First-principles data

Crystal	Space group	Method	Result
Fe2NbSc	P4/mmm	r²SCAN	electrons per atom (filled shells, Sc 3d) 1.9; band centre from the Fermi level (filled shells, Sc 3d) -1.73 eV; electrons per atom (filled shells, Nb 4d) 4.4; band centre from the Fermi level (filled shells, Nb 4d) -2.64 eV; electrons per atom (filled shells, Fe 3d) 6.9; band centre from the Fermi level (filled shells, Fe 3d) -1.65 eV
EuV2O9I	Pbcm	r²SCAN	electrons per atom (filled shells, Eu 5d) 1.1; band centre from the valence band top (filled shells, Eu 5d) -3.10 eV; electrons per atom (filled shells, Eu 4f) 6.2; band centre from the valence band top (filled shells, Eu 4f) -1.06 eV; electrons per atom (filled shells, V 3d) 2.9; band centre from the valence band top (filled shells, V 3d) -3.29 eV
Zn5Ag5Y2	Pmmm	r²SCAN	electrons per atom (filled shells, Y 4d) 2.4; band centre from the Fermi level (filled shells, Y 4d) -2.06 eV; electrons per atom (filled shells, Ag 4d) 9.8; band centre from the Fermi level (filled shells, Ag 4d) -5.34 eV; electrons per atom (filled shells, Zn 3d) 10; band centre from the Fermi level (filled shells, Zn 3d) -7.52 eV
CuZr3Sc3Te2	P-62m	r²SCAN	electrons per atom (filled shells, Te 5s) 1.6; band centre from the Fermi level (filled shells, Te 5s) -13.04 eV; electrons per atom (filled shells, Te 5p) 4.3; band centre from the Fermi level (filled shells, Te 5p) -4.98 eV
CuFeI2Br2	P1	r²SCAN+U+rVV10	electrons per atom (filled shells, Br 4p) 5.5; band centre from the valence band top (filled shells, Br 4p) -2.98 eV
ferric hypophosphite	R-3	r²SCAN+rVV10	electrons per atom (filled shells, O 2p) 5.1; band centre from the valence band top (filled shells, O 2p) -2.90 eV
NiY2Ge2	C2/m	r²SCAN	electrons per atom (filled shells, Ge 4p) 3.1; band centre from the Fermi level (filled shells, Ge 4p) -2.78 eV
PdTe2Se4	Cmmm	r²SCAN+rVV10	electrons per atom (filled shells, Pd 4d) 8.9; band centre from the Fermi level (filled shells, Pd 4d) -3.68 eV; electrons per atom (filled shells, Te 5s) 1.9; band centre from the Fermi level (filled shells, Te 5s) -11.62 eV; electrons per atom (filled shells, Te 5p) 3.6; band centre from the Fermi level (filled shells, Te 5p) -3.82 eV
Zn2Ni4Ca3	C2/m	r²SCAN	electrons per atom (filled shells, Ni 3d) 9.1; band centre from the Fermi level (filled shells, Ni 3d) -1.62 eV; electrons per atom (filled shells, Zn 3d) 10; band centre from the Fermi level (filled shells, Zn 3d) -7.30 eV
SnAl2Ga3Ba5	P-6m2	r²SCAN	electrons per atom (filled shells, Al 3p) 2.6; band centre from the Fermi level (filled shells, Al 3p) -2.35 eV; electrons per atom (filled shells, Sn 5s) 1.7; band centre from the Fermi level (filled shells, Sn 5s) -6.60 eV; electrons per atom (filled shells, Sn 5p) 4.3; band centre from the Fermi level (filled shells, Sn 5p) -1.23 eV
C12H30Cl3CoN6	R-3	r²SCAN+rVV10	electrons per atom (filled shells, N 2p) 3.7; band centre from the valence band top (filled shells, N 2p) -5.92 eV; electrons per atom (filled shells, H 1s) 0.6; band centre from the valence band top (filled shells, H 1s) -5.93 eV; electrons per atom (filled shells, Co 3d) 7.4; band centre from the valence band top (filled shells, Co 3d) -1.45 eV
MoW2V	F-43m	r²SCAN	electrons per atom (filled shells, V 3d) 3.9; band centre from the Fermi level (filled shells, V 3d) -1.79 eV; electrons per atom (filled shells, W 5d) 4.9; band centre from the Fermi level (filled shells, W 5d) -2.70 eV; electrons per atom (filled shells, Mo 4d) 5.3; band centre from the Fermi level (filled shells, Mo 4d) -2.60 eV
Sc5MgSe8	F-43m	r²SCAN+rVV10	electrons per atom (filled shells, Sc 3d) 1.6; electrons per atom (filled shells, Se 4p) 4.9; band centre from the Fermi level (filled shells, Se 4p) -4.18 eV
VCdCsBr6	C2	r²SCAN+U+rVV10	electrons per atom (filled shells, Br 4p) 5.5; band centre from the valence band top (filled shells, Br 4p) -1.64 eV
AlGa3Ni9Mn3	Pm-3m	r²SCAN	electrons per atom (filled shells, Mn 3d) 5.6; band centre from the Fermi level (filled shells, Mn 3d) -3.08 eV; electrons per atom (filled shells, Ni 3d) 8.9; band centre from the Fermi level (filled shells, Ni 3d) -2.32 eV; electrons per atom (filled shells, Ga 4s) 1.3; band centre from the Fermi level (filled shells, Ga 4s) -7.87 eV
Sn2Nb4C	Pbam	r²SCAN	electrons per atom (filled shells, C 2p) 3.1; band centre from the Fermi level (filled shells, C 2p) -4.49 eV
Sn3Rh9Lu3Si2	P-62m	r²SCAN	electrons per atom (filled shells, Lu 5d) 2.0; band centre from the Fermi level (filled shells, Lu 5d) -3.18 eV; electrons per atom (filled shells, Lu 4f) 14; band centre from the Fermi level (filled shells, Lu 4f) -4.82 eV; electrons per atom (filled shells, Rh 4d) 8.4; band centre from the Fermi level (filled shells, Rh 4d) -2.90 eV
Sc4Sb2AsSe	P2/m	r²SCAN	electrons per atom (filled shells, As 4s) 1.6; band centre from the Fermi level (filled shells, As 4s) -11.48 eV; electrons per atom (filled shells, As 4p) 4.1; band centre from the Fermi level (filled shells, As 4p) -3.30 eV; electrons per atom (filled shells, Se 4p) 4.8; band centre from the Fermi level (filled shells, Se 4p) -4.89 eV
BiSrLi	Pnma	r²SCAN+rVV10	electrons per atom (filled shells, Bi 6s) 1.8; band centre from the valence band top (filled shells, Bi 6s) -10.34 eV; electrons per atom (filled shells, Bi 6p) 4.9; band centre from the valence band top (filled shells, Bi 6p) -1.81 eV
Li3CuF6	Pna21	r²SCAN	electrons per atom (filled shells, Cu 3d) 8.7; band centre from the valence band top (filled shells, Cu 3d) -3.10 eV; electrons per atom (filled shells, F 2p) 5.7; band centre from the valence band top (filled shells, F 2p) -1.90 eV
Ga7RhSr2	P-4m2	r²SCAN	electrons per atom (filled shells, Rh 4d) 8.5; band centre from the Fermi level (filled shells, Rh 4d) -2.02 eV; electrons per atom (filled shells, Ga 4s) 1.1; band centre from the Fermi level (filled shells, Ga 4s) -6.67 eV; electrons per atom (filled shells, Ga 4p) 2.3; band centre from the Fermi level (filled shells, Ga 4p) -3.25 eV
Bi2Pt3Te2	C2/m	r²SCAN	electrons per atom (filled shells, Pt 5d) 9.0; band centre from the Fermi level (filled shells, Pt 5d) -3.53 eV; electrons per atom (filled shells, Bi 6s) 1.9; band centre from the Fermi level (filled shells, Bi 6s) -11.13 eV; electrons per atom (filled shells, Bi 6p) 3.0; band centre from the Fermi level (filled shells, Bi 6p) -3.57 eV
HfTiGe	I4/mmm	r²SCAN	electrons per atom (filled shells, Hf 5d) 3.1; band centre from the Fermi level (filled shells, Hf 5d) -1.98 eV; electrons per atom (filled shells, Ti 3d) 2.9; band centre from the Fermi level (filled shells, Ti 3d) -1.57 eV; electrons per atom (filled shells, Ge 4s) 1.3; band centre from the Fermi level (filled shells, Ge 4s) -9.20 eV
HfVB4	P6/mmm	r²SCAN	electrons per atom (filled shells, Hf 5d) 3.0; band centre from the Fermi level (filled shells, Hf 5d) -4.55 eV; electrons per atom (filled shells, V 3d) 3.9; band centre from the Fermi level (filled shells, V 3d) -3.35 eV; electrons per atom (filled shells, B 2p) 2.5; band centre from the Fermi level (filled shells, B 2p) -5.86 eV